Computed values

At the LAK level, W2NiP3 in No. 12 (r²SCAN geometry, b < c < a setting) shows a resistivity-mean free path product ρλ in the constant-λ approximation (from the orientationally averaged conductivity) of 22.4 ×10⁻¹⁶ Ω m².

According to LAK, Nb2PdS6 in No. 12 (r²SCAN geometry, b < c < a setting) (remark: without dispersion, so weakly bound layers or chains may lie too far apart; its Fermi surface is small, so slight doping could change this greatly; it has a gap, or nearly one, in some functional, so may be no metal) has a resistivity-mean free path product ρλ in the constant-λ approximation (from the orientationally averaged conductivity) of 238 ×10⁻¹⁶ Ω m².